orthorhombic Al₃Ga₂As₃Sb₂(100) surface (Imm2, orthorhombic), 8.3-Å-thick slab by HLE17 => computed band gap 1.2 eV
tetragonal ZrHfCN (I4̄m2, tetragonal) by MS1 => computed band gap 0.0 eV
tetragonal SbH₄I (P4/nmm, tetragonal) by vdW-DF3-opt1 => computed band gap 2.9 eV
NiAu2In, (100) film, about 8 Å thick ({110} on the underlying tetragonal axes), with Al for the outermost In by HSE06 => computed band gap 0.0 eV
rhombohedral BiAg₆AsO₈ (R3, rhombohedral) by HSE06 => computed band gap 0.0 eV
Ta3Nb2VC6 (C2/m), (010) surface, 4.7 Å film by r2SCAN => computed band gap 0.0 eV
tetragonal intermetallic RuCo₂Ni₂Al₅ (P4mm, tetragonal) by HSE12s => computed band gap 0.0 eV
trigonal As₂PS₆ (P3̄1m, trigonal) by r²SCAN+rVV10 => computed band gap 0.0 eV
monoclinic MnPtSe₄ (manganese platinum selenide) (P2/m, monoclinic) by HSE06 => computed band gap 0.0 eV
tetragonal intermetallic Hf₂InAl (P4/mmm, tetragonal) by vdW-DF2 => computed band gap 0.0 eV
rhombohedral ZnSe (zinc selenide) (R3m, rhombohedral) by PBEsol => computed band gap 1.3 eV [measured: ZnSe (zincblende, F-43m): band gap = 2.67 eV]
orthorhombic CsKAgSb (cesium potassium silver antimonide) (Ama2, orthorhombic) by r2SCAN => computed band gap 1.6 eV
LiSrP (P63/mmc) by HSE06 => computed band gap 2.1 eV
tetragonal intermetallic Y₂PdGa(110) surface (P4/mmm, tetragonal), 7.4-Å-thick slab by HSE06 => computed band gap 0.0 eV
CoAsO4 (C2/m), sheet, 2 layers by sX-LDA => computed band gap 5.3 eV
tetragonal Pb₅S₄Se(100) surface (I4/m, tetragonal), 9.4-Å-thick slab by HSE12 => computed band gap 2.0 eV